Simulation summary

Mg3ZnO4 (space group P4/nmm), -0.75% biaxial strain in the (001) plane / PBEsol / volume 9.4 A^3/atom
LaInSe2 (space group Pmn21, No. 31) / HSE06 / volume 26.9 A^3/atom
Cs3TaO2S2 (space group Imm2), at 0.5 GPa / r²SCAN / volume 33.1 A^3/atom
LaYRu2Co2B4 (space group C222, No. 21) / CHGNet 0.3.0 (machine-learned potential) / volume 13.6 A^3/atom
Sn2PtS4Se2 (space group C2/m, No. 12), (100) plane strained biaxially by +1% / r2SCAN+D3(BJ) / volume 22.9 A^3/atom
ordered CdSn0.5Si0.5Bi2 (space group I-4, No. 82) / LDA / volume 33.9 A^3/atom
Hf3S4Se2 (space group Cm, No. 8) / rVV10 / volume 23.8 A^3/atom
F (space group Cmce, No. 64) / LDA (remark: doubtful: it relaxed to a cell whose proportions differ from the given one's by over 8%) / volume 11.1 A^3/atom